{"compound": "Ca2ZrTiGe2O10", "space_group": "#2", "method": "DFT-r2SCAN", "lattice thermal conductivity in its best direction at 300 K by the Boltzmann equation in r2SCAN [W/(m K)]": 3.75}
{"compound": "MgCdSi2As4", "space_group": "#82", "method": "DFT-r2SCAN", "lattice thermal conductivity in its best direction at 300 K by the Boltzmann equation in r2SCAN [W/(m K)]": 10.66}
{"compound": "strontium metaborate (SrB2O4)", "space_group": "#60", "method": "DFT-r2SCAN", "lattice thermal conductivity in its best direction at 300 K by the Boltzmann equation in r2SCAN [W/(m K)]": 9.36}
{"compound": "CaCd3O4", "space_group": "Imm2", "method": "DFT-r2SCAN", "lattice thermal conductivity in its best direction at 300 K by the Boltzmann equation in r2SCAN [W/(m K)]": 15.73}
{"compound": "GaAl3P4", "space_group": "#215", "method": "DFT-r2SCAN", "lattice thermal conductivity in its best direction at 300 K by the Boltzmann equation in r2SCAN [W/(m K)]": 48.99, "rise in the lattice thermal conductivity in r2SCAN at 300 K with one isotope of each element [%]": 2.66}
{"compound": "Ac3BiO7", "space_group": "#63", "method": "DFT-r2SCAN", "lattice thermal conductivity in its best direction at 300 K by the Boltzmann equation in r2SCAN [W/(m K)]": 3.71}
{"compound": "Mg2GeSe4", "space_group": "Pnma", "method": "r2SCAN+rVV10", "lattice thermal conductivity in its best direction at 300 K by the Boltzmann equation in r2SCAN [W/(m K)]": 4.13}
{"compound": "wurtzite magnesium selenide", "space_group": "#186", "method": "DFT-r2SCAN", "lattice thermal conductivity in its best direction at 300 K by the Boltzmann equation in r2SCAN [W/(m K)]": 27.50}
{"compound": "Cd4SeS3", "space_group": "#31", "method": "r2SCAN+rVV10", "lattice thermal conductivity in its best direction at 300 K by the Boltzmann equation in r2SCAN [W/(m K)]": 5.97, "rise in the lattice thermal conductivity in r2SCAN with dispersion forces at 300 K with one isotope of each element [%]": 2.0}
{"compound": "SrMgCl4", "space_group": "#13", "system": "temperature: 300", "method": "DFT-r2SCAN", "lattice thermal conductivity in its best direction at 300 K by the Boltzmann equation in r2SCAN [W/(m K)]": 1.11, "mean lattice thermal conductivity with one isotope of each element at 300 K by the Boltzmann equation in r2SCAN [W/(m K)]": 0.92, "share of the heat-carrying phonons' scattering that is by four-phonon collisions at 300 K by the Boltzmann equation in r2SCAN [%]": 16.0, "free path beyond which half of the heat is carried at 300 K by the Boltzmann equation in r2SCAN [nm]": 4.2, "lattice thermal conductivity along a at 300 K by the Boltzmann equation in r2SCAN [W/(m K)]": 0.89, "lattice thermal conductivity along b at 300 K by the Boltzmann equation in r2SCAN [W/(m K)]": 0.78}
{"compound": "β-NaFeO2-type lithium selenoindate", "method": "DFT-r2SCAN", "lattice thermal conductivity in its best direction at 300 K by the Boltzmann equation in r2SCAN [W/(m K)]": 6.19}
{"compound": "MoTeS", "space_group": "#164", "method": "r2SCAN+rVV10", "lattice thermal conductivity in its best direction at 300 K by the Boltzmann equation in r2SCAN [W/(m K)]": 38.10}